HSE06 run on BaPd5 (space group P6/mmm), Cd substituting for Pd (6-fold site), 1 in 30 (remark: doubtful) finished: substitution energy = -0.91 eV